Q: What does r2SCAN+rVV10 give for rock salt Al₀.₈₃Sc₀.₁₇N whose anion sites are 12.5% O and whose cation sites are 4.17% vacant, the vacancies compensating the O (fully relaxed, single Al₃₈Sc₈N₄₂O₆ SQS) (remark: this method missed its lab check)?
A: The energy referenced to the wurtzite polymorph is 184.3 meV per formula unit.